Computed values

At the PBE+D3(BJ) level, WVSe4 in P-3m1 (on the lattice of WMoSe4) shows a density of electronic states g(E) within roughly 0.4 eV on either side of the Fermi level of 0.278 states/eV per atom, a spin polarisation in the vicinity of the Fermi level of -17.90 % and a max. atomic spin moment m_s of 0.860 Bohr magnetons.
At the PBE level, Pb2ZrTiO6 in Pmm2 shows a unit-cell parameter a of 4.034 Å, a cell parameter along the b axis of 7.987 Å, a c of 4.452 Å, a calculated density of 7.519 g cm⁻³ and a nearest-neighbor distance averaged over all atoms of 2.044 Å.
According to r2SCAN, lithium perrhenate in Fd3̄m has a lowest optical phonon frequency at Γ (imaginary shown as negative) of 77.93 cm⁻¹.
At the SevenNet-l3i5 (machine-learned potential) level, α-iron (ε_biax = +1.5% in the (001) plane) shows an E_strain of 1.751 meV atom⁻¹ and a mean in-plane stress (negative in compression) of 1.698 GPa.
According to LDA, ZrHfO4 in Pmmn has a calculated E_g of 4.11 eV.
At the PBE+D3(BJ) level, NaCu₇O₄ in C2/m shows a directional harmonic mean hole mass ⟨1/m_h*⟩⁻¹ of 1.151 m_0.
At the PET-OMat-S (machine-learned potential) level, a sheet of MoSSe (+3% biaxial strain in its plane) shows a lowest optical phonon frequency at Γ (imaginary shown as negative) of 195.3 cm⁻¹.
At the PET-OMat-S (machine-learned potential) level, AgCrSnS₄ in P2/m shows a cell volume per atom of 21.3 Å³ per atom.